According to vdW-DF2, orthorhombic RbSb (P212121) has a calculated minimum direct energy gap of 0.45 eV. As measured, RbSb (P212121) has a band gap of 0.88 eV.